According to r2SCAN, Lu2NiAg (P4/mmm) has a mean E_vac for a set of vacancies of 1.11 eV.